DFT results

| compound | space group | case | functional | calculated E_gap [eV] |
|---|---|---|---|---|
| ScNi2P2 | I4/mmm | (100) surface, 7.4 Å film | HSE03 | 0.0 |